(010) ordered LaGa₀.₅Al₂.₅ surface in Amm2, thickness t = 9.9 Å by DFT-r2SCAN (remark: doubtful) → density of states within about 0.2 eV of the Fermi energy 0.561 states/eV per atom